Simulation summary

r²SCAN predicts that KO8 (space group I4mm) has a ΔEf of -0.21 eV atom⁻¹.